Computed values

Crystal, Symmetry, Method, Remark, Result
Fe₄BSb₂, I4/mcm, DFT (r2SCAN), the magnetic order is undecided, net magnetization 1.39 Bohr magnetons per atom
CaMgSnS4, Pnma, r2SCAN+rVV10, -, calculated electronic band gap 2.70 eV